DFT results

formula  space group  case  theory  remark  result
Ti2Mo8Ge3Si3  P1, No. 1  neutral vacancy on the titanium sublattice, supercell size: 32 atoms, reference: pure elements  TM  doubtful: it includes the strain energy of another functional's geometry  formation energy 2.66 eV
Ti6Al7  R-3m  neutral Al-on-Ti antisite (16-fold site), 52-atom cell, Ti-rich  r2SCAN  -  formation energy 2.16 eV
Ca2Al3  Fdd2, No. 43  -  r2SCAN  -  volume 24.5 Å³/atom
Zr4C3O  Cmmm, No. 65  fluorine-for-oxygen substitution, site fraction 1/4  WC  doubtful: it includes the strain energy of another functional's geometry  substitution energy 1.28 eV
Nb2V3Al  R-3m  neutral Nb vacancy, 24-atom cell, from the pure elements  r2SCAN  -  formation energy 4.28 eV
Ca4PdN2  Cmcm, No. 63  lanthanum-for-calcium substitution (4-fold site), site fraction 1/16  PBEsol  -  substitution energy -0.90 eV
(0001) Rh2Pt surface  P-3m1, No. 164  t_film = 19.9 Å  HSE03+SOC  -  density of states within about 0.2 eV of the Fermi level 1.152 states/eV per atom
(11-20) Mg4Au3Cu surface  R-3m, No. 166  t_film = 11.4 Å  HSE06  -  theoretical band gap 0.00 eV
Mo2V3Co  R-3m, No. 166  -  PET-OMat-S (machine-learned potential)  -  shear modulus (Hill average) 55.44 GPa; Young's modulus (Hill average) 152.6 GPa; elastic constant C11 284.6 GPa; elastic constant C12 154.2 GPa; elastic constant C13 164.7 GPa; elastic constant C33 312.2 GPa
(11-20) Pb2CdSe2Te surface  P-3m1, No. 164  t_film = 8.6 Å  LAK  doubtful: it includes the strain energy of another functional's geometry  surface energy 0.14 J/m2
Sc6Te3SeS2  C2/m, No. 12  -  HSE06  -  density of states within about 0.4 eV of the Fermi level 0.331 states/eV per atom
FeSi2  P4/mmm  Sb substituting for Si, 1 in 36  MACE-MPA-0 (machine-learned potential)  -  substitution energy 1.95 eV
Mn2Au3Al  P4mm, No. 99  -  PBEsol  -  density of states within about 0.4 eV of the Fermi level 0.572 states/eV per atom; spin polarisation near the Fermi level -44.98 %; largest spin moment on one atom 3.940 μB
Sr2Cu4ZnSi3  C222  As substituting for Si (4-fold site), 1 in 9  BLYP  -  density of states within about 0.4 eV of the Fermi level 0.409 states/eV per atom
Ni5GaSe2  -  neutral vacancy on the selenium sublattice in a sheet, supercell size: 32 atoms, reference: pure elements  r2SCAN+rVV10  doubtful: it includes the strain energy of another functional's geometry  formation energy 2.88 eV
Pd2AuCu3  P4/mmm, No. 123  iron-for-palladium substitution, site fraction 1/8  PBEsol  -  density of states within about 0.4 eV of the Fermi level 0.464 states/eV per atom; spin polarisation near the Fermi level -36.75 %; net spin moment of the cell 3.304 μB; largest spin moment on one atom 3.013 μB